Task: estimate the DFT (PBEsol) result for LaMnRuP2 (space group I-4m2, tetragonal).
Answer: computed Eg 0.00 eV